Simulation summary

compound	space group	case	method	surface energy per unit area [J/m²]
(0001)-oriented trigonal Mg$_{2}$Sb$_{2}$Yb surface	P$\bar{3}$m1, no. 164	22.2-Å-thick slab	DFT (PBEsol)	0.59